First-principles data

ωB97M-V/SMD//B3LYP-D4 run on fourth TS on the aqueous pathway for HF-induced Si–N bond cleavage in the SiF3–NHSiF3 cluster representing silicon nitride, 3 further explicit waters, etchant at 1 mol/L, associative path; at this point: Si-N breaks and H transfer finished: Wiberg bond order between the central Si and the leaving N = 0.04, intrinsic atomic orbital (IAO) charge on the Si center = 2.05 e, q_IAO(leaving N) = -1.05 e
ωB97M-V/SMD//B3LYP-D4 run on first transition state of the Si-N bond-breaking wet-etch reaction of Si(NH2)3-NH2 (SiN_x cluster model) with aqueous OH⁻, 4 further explicit waters, etchant at 1 mol/L, associative path; at this point: Si-O forms finished: Wiberg bond order between the central Si and the leaving N = 0.80, intrinsic atomic orbital (IAO) charge on the Si center = 1.71 e, q_IAO(leaving N) = -1.04 e, Wiberg bond index (WBI) for the incipient Si–O bond = 0.15
ωB97M-V/SMD//B3LYP-D4 run on third transition state in the aqueous cleavage of the Si-N bond of Si(NH2)F2-NHSiH3 (a cluster model of silicon nitride) by H3PO4 with H3O⁺, 3 further explicit waters, etchant at 1 mol/L, its parts already together, associative path; at this point: Si-O forms finished: Wiberg bond order between the central Si and the leaving N = 0.52, intrinsic atomic orbital (IAO) charge on the Si center = 1.95 e, q_IAO(leaving N) = -0.94 e, Wiberg bond index (WBI) for the incipient Si–O bond = 0.05
ωB97M-V/SMD//B3LYP-D4 run on silicon nitride cluster model SiF3-NHSiF3 in the second intermediate state of its Si–N bond-breaking reaction with H3PO4 in water, 3 further explicit waters, etchant at 1 mol/L, associative path; at this point: adduct finished: Wiberg bond order between the central Si and the leaving N = 0.62, intrinsic atomic orbital (IAO) charge on the Si center = 1.93 e, q_IAO(leaving N) = -1.23 e
ωB97M-V/SMD//B3LYP-D4 run on transition state 3 for aqueous-phase rupture of the Si–N bond by H2F3⁻ in a Si(NH2)F2-N(SiH3)2 cluster representing silicon nitride, 3 further explicit waters, etchant at 1 mol/L, associative path; at this point: Si-F forms and H transfer finished: Wiberg bond order between the central Si and the leaving N = 0.70, intrinsic atomic orbital (IAO) charge on the Si center = 1.94 e, q_IAO(leaving N) = -1.35 e, Wiberg bond index (WBI) for the incipient Si–F bond = 0.08
ωB97M-V/SMD//B3LYP-D4 run on second saddle point on the path by which water, aided by H3PO4, cleaves the Si–N bond of the silicon nitride model compound Si(OH)3-NHSi(NH2)3 in aqueous solution, 3 further explicit waters, etchant at 1 mol/L, associative path; at this point: H transfer finished: Wiberg bond order between the central Si and the leaving N = 0.70, intrinsic atomic orbital (IAO) charge on the Si center = 1.83 e, q_IAO(leaving N) = -1.19 e
ωB97M-V/SMD//B3LYP-D4 run on the third intermediate in the aqueous cleavage of the Si-N bond of SiF2-NH in the ring SiF2NH(SiH2NH) (a cluster model of silicon nitride) by water (helped by H3PO4), 3 further explicit waters, etchant at 1 mol/L, associative path; at this point: adduct finished: Wiberg bond order between the central Si and the leaving N = 0.66, intrinsic atomic orbital (IAO) charge on the Si center = 1.85 e, q_IAO(leaving N) = -1.20 e
ωB97M-V/SMD//B3LYP-D4 run on third intermediate in the aqueous cleavage of the Si-N bond of SiF3-NHSi(CH3)3 (a cluster model of SiCN) by water (helped by H3PO4), 3 further explicit waters, etchant at 1 mol/L, associative path; at this point: adduct finished: Wiberg bond order between the central Si and the leaving N = 0.48, intrinsic atomic orbital (IAO) charge on the Si center = 1.93 e, q_IAO(leaving N) = -0.92 e
ωB97M-V/SMD//B3LYP-D4 run on fourth intermediate in the aqueous cleavage of the Si-N bond of SiF3-NHSi(OH)3 (a cluster model of silicon nitride) by water (helped by H3PO4), 3 further explicit waters, etchant at 1 mol/L, associative path; at this point: adduct finished: Wiberg bond order between the central Si and the leaving N = 0.41, intrinsic atomic orbital (IAO) charge on the Si center = 1.92 e, q_IAO(leaving N) = -0.96 e
ωB97M-V/SMD//B3LYP-D4 run on sixth transition state in the aqueous cleavage of the Si-N bond of Si(NH2)2-NH in the ring Si(NH2)2NH(SiH2NH)3 (a cluster model of silicon nitride) by water (helped by H3PO4), 3 further explicit waters, etchant at 1 mol/L, associative path; at this point: H transfer finished: Wiberg bond order between the central Si and the leaving N = 0.63, intrinsic atomic orbital (IAO) charge on the Si center = 1.74 e, q_IAO(leaving N) = -1.07 e
ωB97M-V/SMD//B3LYP-D4 run on fourth intermediate in the aqueous cleavage of the Si-N bond of Si(NH2)3-NHSiH3 (a cluster model of silicon nitride) by HF with H3PO4, 3 further explicit waters, etchant at 1 mol/L, its parts already together, associative path; at this point: adduct finished: Wiberg bond order between the central Si and the leaving N = 0.48, q_IAO(leaving N) = -0.94 e
ωB97M-V/SMD//B3LYP-D4 run on intermediate in the aqueous cleavage of the Si-N bond of SiH(OH)2-NHSiH3 (a cluster model of silicon nitride) by two HF, 3 further explicit waters, etchant at 1 mol/L, its parts already together, associative path; at this point: adduct finished: Wiberg bond order between the central Si and the leaving N = 0.37, intrinsic atomic orbital (IAO) charge on the Si center = 1.65 e, q_IAO(leaving N) = -0.95 e, Si-F WBO (newly formed bond) = 0.52
ωB97M-V/SMD//B3LYP-D4 run on third saddle point along the neutral hydrolysis path of the Si-N bond of SiF3-NHSi(CH3)3 (cluster model for SiCN) in water, 3 further explicit waters, in pure water, associative path; at this point: H transfer finished: Wiberg bond order between the central Si and the leaving N = 0.66, intrinsic atomic orbital (IAO) charge on the Si center = 1.96 e, q_IAO(leaving N) = -1.10 e
ωB97M-V/SMD//B3LYP-D4 run on the second intermediate in the aqueous cleavage of the Si-N bond of Si(NH2)3-NH2 (a cluster model of silicon nitride) by acid hydrolysis with H3O⁺, 4 further explicit waters, etchant at 1 mol/L, associative path; at this point: adduct finished: Wiberg bond order between the central Si and the leaving N = 0.82, intrinsic atomic orbital (IAO) charge on the Si center = 1.73 e, q_IAO(leaving N) = -1.04 e, Si-O WBO (newly formed bond) = 0.53
ωB97M-V/SMD//B3LYP-D4 run on fifth transition state in the aqueous cleavage of the Si-N bond of Si(NH2)F2-NHSiH3 (a cluster model of silicon nitride) by HO2⁻ (keeping its O-O bond), 3 further explicit waters, etchant at 1 mol/L, associative path; at this point: Si-N breaks finished: Wiberg bond order between the central Si and the leaving N = 0.06, intrinsic atomic orbital (IAO) charge on the Si center = 1.92 e, q_IAO(leaving N) = -1.02 e
ωB97M-V/SMD//B3LYP-D4 run on fourth TS on the aqueous pathway for H3PO4-induced Si–N bond cleavage in the Si(NH2)2(OH)–NHSiH3 cluster representing silicon nitride, 3 further explicit waters, etchant at 1 mol/L, associative path; at this point: 3 H transfers finished: Wiberg bond order between the central Si and the leaving N = 0.62, intrinsic atomic orbital (IAO) charge on the Si center = 1.74 e, q_IAO(leaving N) = -1.15 e
ωB97M-V/SMD//B3LYP-D4 run on fourth TS on the aqueous pathway for OH⁻-induced Si–N bond cleavage in the Si(NH2)2(OH)–NHSiH3 cluster representing silicon nitride, 6 further explicit waters, etchant at 1 mol/L, associative path; at this point: H transfer finished: Wiberg bond order between the central Si and the leaving N = 0.49, intrinsic atomic orbital (IAO) charge on the Si center = 1.74 e, q_IAO(leaving N) = -1.04 e
ωB97M-V/SMD//B3LYP-D4 run on INT3 of Si-N bond cleavage in the Si₃N₄ cluster model Si(NH2)2(OH)-NHSiH3 by H3PO4 in aqueous solution, no further explicit waters, etchant at 1 mol/L, associative path; at this point: adduct finished: Wiberg bond order between the central Si and the leaving N = 0.45, intrinsic atomic orbital (IAO) charge on the Si center = 1.79 e, q_IAO(leaving N) = -0.94 e
ωB97M-V/SMD//B3LYP-D4 run on third transition state in the aqueous cleavage of the Si-N bond of Si(OSiH3)(NH2)2-NHSiH3 (a cluster model of silicon oxynitride) by OH⁻ with N(CH3)4⁺, 3 further explicit waters, etchant at 1 mol/L, its parts already together, associative path; at this point: Si-N breaks finished: Wiberg bond order between the central Si and the leaving N = 0.17, intrinsic atomic orbital (IAO) charge on the Si center = 1.79 e, q_IAO(leaving N) = -0.99 e
ωB97M-V/SMD//B3LYP-D4 run on the second transition state in the aqueous cleavage of the Si-N bond of Si(NH2)3-NH2 (a cluster model of silicon nitride) by OH⁻, 4 further explicit waters, etchant at 1 mol/L, associative path; at this point: H transfer finished: Wiberg bond order between the central Si and the leaving N = 0.52, intrinsic atomic orbital (IAO) charge on the Si center = 1.70 e, q_IAO(leaving N) = -0.90 e
ωB97M-V/SMD//B3LYP-D4 run on silicon nitride cluster model SiF3-N(SiH3)2 in the second intermediate state of its Si–N bond-breaking reaction with H3PO4 in water, 4 further explicit waters, etchant at 1 mol/L, associative path; at this point: adduct finished: Wiberg bond order between the central Si and the leaving N = 0.46, intrinsic atomic orbital (IAO) charge on the Si center = 2.00 e, q_IAO(leaving N) = -1.11 e, Si-O WBO (newly formed bond) = 0.66
ωB97M-V/SMD//B3LYP-D4 run on intermediate 1 for Si-N scission in SiF3-N(SiH3)2 (Si3N4 cluster model) by aqueous HF2⁻, no further explicit waters, etchant at 1 mol/L, associative path; at this point: adduct finished: Wiberg bond order between the central Si and the leaving N = 0.74, intrinsic atomic orbital (IAO) charge on the Si center = 2.00 e, q_IAO(leaving N) = -1.34 e
ωB97M-V/SMD//B3LYP-D4 run on the second intermediate in the aqueous cleavage of the Si-N bond of Si(NH2)F2-N(SiH3)2 (a cluster model of silicon nitride) by water (helped by NH3), 3 further explicit waters, etchant at 1 mol/L, associative path; at this point: adduct finished: Wiberg bond order between the central Si and the leaving N = 0.70, intrinsic atomic orbital (IAO) charge on the Si center = 1.86 e, q_IAO(leaving N) = -1.33 e, Si-O WBO (newly formed bond) = 0.67
ωB97M-V/SMD//B3LYP-D4 run on third transition state in the aqueous cleavage of the Si-N bond of SiF3-NHSiH3 (a cluster model of silicon nitride) by acid hydrolysis with H3O⁺, 1 further explicit water, etchant at 1 mol/L, associative path; at this point: Si-N breaks and 2 H transfers finished: Wiberg bond order between the central Si and the leaving N = 0.07, intrinsic atomic orbital (IAO) charge on the Si center = 2.14 e, q_IAO(leaving N) = -1.02 e
ωB97M-V/SMD//B3LYP-D4 run on the first intermediate in the aqueous cleavage of the Si-N bond of Si(NHSiH3)(OH)2-NHSiH3 (a cluster model of silicon nitride) by water (helped by NH3), 3 further explicit waters, etchant at 1 mol/L, associative path; at this point: adduct finished: Wiberg bond order between the central Si and the leaving N = 0.68, intrinsic atomic orbital (IAO) charge on the Si center = 1.77 e, q_IAO(leaving N) = -1.17 e